First-principles data

With harmonic transition-state theory on optB88-vdW//rev-vdW-DF2, we obtain for CNH* → NH* + C* on W(110) (remark: the same calculation in rev-vdW-DF2 missed its lab check on barriers) a base-10 logarithm of the forward reaction rate constant in s⁻¹ at 200 °C of 4.1, a base-10 logarithm of the forward reaction rate constant in s⁻¹ at 300 °C of 5.7, a base-10 logarithm of the forward reaction rate constant in s⁻¹ at 400 °C of 6.8 and a log10 of the reverse rate constant in s⁻¹ at 300 °C, per site at unit coverages of -5.4.
Calculations on OsO4/α-cristobalite SiO2(101), single-silanol density 4.9 nm⁻² (adsorbed as the whole molecule, 0.61 per square nanometre) with r2SCAN+rVV10 (remark: this method missed its lab check) yield an E_slab+ads − E_slab − E_ads,free of -0.47 eV.
With r2SCAN, we obtain for the 84 O atoms in amorphous In-Ga-Zn-O (In:Ga:Zn = 1:3:6) (melt-quench model no. 1, without defects) (remark: such values missed their lab check; a learned potential made the glass) a mean absolute ¹⁷O quadrupolar coupling constant C_Q over all sites of 3.62 MHz, a magnitude of the ¹⁷O quadrupole coupling constant C_Q averaged over the 34 atoms with 3 metal nearest neighbors of 4.85 MHz and a magnitude of the ¹⁷O quadrupole coupling constant C_Q averaged over the 49 atoms with 4 metal nearest neighbors of 2.75 MHz.
Calculations on wurtzite-structure AlN containing 25 at.% calcium and 25 at.% germanium relative to total cations (no applied stress, one SQS realization with cell contents Al24Ca12Ge12N48) with r2SCAN (remark: the same calculation in r2SCAN+rVV10 missed its lab check) yield a piezoelectric coupling coefficient kt^2 of 6.2 %.
With PBEsol ΔSCF on r2SCAN+rVV10 geometries, we obtain for a Cl atom (bonded to Zr, and to Al of the surface; Cl-Zr 2.58 Å, Cl-surface Al 2.29 Å) of intact adsorbed ZrCl4 on bare α-Al2O3(0001) (coverage 0.73 per nm²) (remark: its lab check passed, but had no case like this) an EB(Cl 2p3/2) (adsorbate-free surface E_vac = 0, calibrated to one experimental line) of 205.07 eV.
Calculations on a 0°-aligned WSe2 bilayer undergoing interlayer slip from AbA-BcB to AbA-CaC stacking (under a normal load of 0.5 GPa, stacking sequence read from the bottom, uppercase = anion) with optB86b-vdW (remark: not checked against measurements; sensitive to the choice of valence shells) yield a γDW (shear, Frenkel-Kontorova) of 1.029 eV/nm, an energy per unit length of a tensile strain soliton (FK model) of 1.608 eV/nm and a width of a tensile stacking boundary according to the Frenkel-Kontorova model of 5.91 nm.
Calculations on SiH3SiH* dissociation into SiH3* and SiH* on the Ni/Si-terminated NiSi(111) surface with rev-vdW-DF2 (remark: the surface itself rearranges) yield a Si–Si separation in the transition state of the bond undergoing scission of 2.51 Å, a rigid-slab imaginary frequency at the first-order saddle point, given as a positive number of 95 cm^-1, a Q_ads^TS (Bader, net) of 0.02 e and a zero-point vibrational energy correction to the forward reaction barrier of -0.03 eV.
Calculations on the reaction O-H* + HfCp2Me2 → O-Hf(C5H5)Me2* + CpH (HfCp2Me2 = bis(cyclopentadienyl)dimethylhafnium) on amorphous TiO2 with 4.1 OH per 100 Å² of surface (1.46 nm² of surface per supercell) with HSE06-D3(BJ)//r2SCAN+rVV10 (remark: r2SCAN+rVV10 missed its lab check on barriers; one patch of a glass that a learned potential made) yield an activation energy Ea referenced to the adsorbed state of 1.23 eV and a ΔETS (vs. separated reactants) of -0.13 eV.